{"compound": "TiCl4 on clean monoclinic HfO2(-111)", "system": "molecular adsorption, coverage 0.76 nm⁻²", "method": "RPA+rSE@PBEsol//r2SCAN+rVV10", "remark": "not checked against measurements", "ΔE_ads (negative means binding) [eV]": -3.11}
{"compound": "clean W(110) surface", "system": "reaction imidazole → N2C3H3* + H* (by N-H scission), 1.13 nm² of surface per supercell", "method": "rev-vdW-DF2//r2SCAN+rVV10", "remark": "r2SCAN+rVV10 missed its lab check on barriers", "barrier height measured from the adsorbed state [eV]": 1.11, "energy of the transition state with respect to the separated reactants [eV]": -1.38}
{"compound": "Si (silicon)", "space_group": "Fd-3m", "system": "C on an interstitial site at the Frank sessile partial dislocation of interstitial type, Burgers vector 1/3⟨111⟩, line along ⟨110⟩, fault plane (111), core structure: 5/7 ring, with every atom fourfold, one defect per 15.4 Å of line", "method": "DFT-r2SCAN", "remark": "not checked against measurements", "ε(+1/0) − E_VBM in the bulk [eV]": 0.12, "ε(0/-1) − E_VBM in the bulk [eV]": 0.69}
{"compound": "missing O atom near the interface of amorphous Al2O3 with amorphous InGaZnO4", "system": "layer: amorphous Al2O3, distance from interface 1: 4.3 Å, bonded atoms: 4 Al", "method": "HISS", "remark": "one site in one model; includes a wider rearrangement of the stack; a lower structure may be missing; the same calculation in HSE06 missed its lab check", "effective correlation energy U_eff at charge state +1 [eV]": 0.07}
{"compound": "amorphous SiO2 with 4.1 OH per nm², carrying the product of O-H* + RuCpEt(CO)2 → O-Ru(C5H5)(CO)2* + C2H6", "system": "H2 adsorbed, supercell area 1.45 nm², p_gas = 10 Pa", "method": "transition-state theory on r2SCAN+rVV10", "remark": "not checked against measurements; one patch of a glass that a learned potential made; the precursor's own reaction is doubtful; the slab has a lower form", "log10 θeq of the intact molecule at 250 °C, neglecting reactions": -8.0}
{"compound": "bare RuAl(110)", "system": "C atom (in CH3; bonded to 3 H, and to 2 Ru of the surface) of reacted SiMe3F (split into C2H6FSi (on Ru) and CH3 (on Ru)), coverage 1.00 per nm²", "method": "PBEsol ΔSCF on r2SCAN+rVV10 geometries", "remark": "its lab check passed, but had no case like this; other products may be lower", "C 1s core-level binding energy (CLBE, Fermi-level reference, aligned to one measured peak) [eV]": 284.00}
{"compound": "Si2N2O (disilicon dinitride oxide)", "space_group": "Cmc2_1", "system": "N-on-O antisite defect, charge 0, spin 1/2, about Cs symmetry, nucleus: Si with 4 N at 1.70 to 1.72 Å, 1.7 Å from the atom with the most spin, mean of 2 alike", "method": "DD-PBE0 on HSE06 geometries", "remark": "the isotropic part lacks core polarization", "²⁹Si Fermi contact term [MHz]": 34.2, "A_dip(²⁹Si) (A∥ = A_iso + 2A_dip) [MHz]": -0.92}
{"compound": "w-aluminum nitride", "system": "vacancy on the Al sublattice paired with a vacancy on the N sublattice, charge -1, spin 1/2, about Cs symmetry, nucleus: Al with 4 N at 1.88 to 1.90 Å, 3.02 Å from the atom with the most spin, mean of 2 alike", "method": "DD-PBE0 on HSE06 geometries", "²⁷Al CQ [MHz]": -2.22, "integrated spin magnetization in the atom's Voronoi volume [electrons]": 0.002}
{"compound": "hexagonal gallium nitride", "system": "Mn on the Ga site, total spin moment of 4 μB in the 0 charge state and 5 μB in the -1 charge state", "method": "DFT-r2SCAN", "remark": "such values missed their lab check", "free-to-bound emission linewidth at 0 K (hole capture in charge state -1) [eV]": 0.42}
{"compound": "gas-phase dissociation As(tBu) → As + tBu", "method": "r2SCAN-D4//ωB97X-D3(BJ)", "remark": "not checked against measurements", "bond dissociation energy at 0 K [eV]": 1.95}
{"compound": "interstitial C near the interface of SiO2 on 4H-SiC(1-100)", "system": "0.2 Å into the 4H-SiC from interface 1, bonded to 1 C + 1 O at charge +2, bonded to 1 C + 1 O + 1 Si at charge -4", "method": "DFT-HSE06", "remark": "one site in one model", "total spin moment in charge state 0 [Bohr magnetons]": 0.00, "C–C bond length, the shortest bond of the C atom, in charge state 0 [Å]": 1.334, "IAO charge on the carbon atom (q = 0) [e]": -0.79}
{"compound": "one Sn atom on free-standing monolayer 1H-WS2 with one W vacancy", "method": "HSE06+rVV10 on r2SCAN+rVV10 geometries", "remark": "not checked against measurements; leaving the opening costs more", "out-of-plane migration barrier through the layer, starting at the deepest site [eV]": 2.39}